crystal	symmetry	case	functional	remark	result
VMoW<sub>2</sub>O<sub>8</sub>	-	slab model of the (010) surface, about 10 Å thick (on the ordered crystal's own axes)	HSE06	doubtful: this k-mesh is coarse for a metal	work function 5.27 eV
Zn<sub>3</sub>Cd<sub>4</sub>Se<sub>2</sub>Te<sub>5</sub>	R3m, No. 160	neutral cadmium vacancy defect (next to 4 Te), 42-atom cell	PBE0	doubtful	net spin moment of the cell 0.000 μB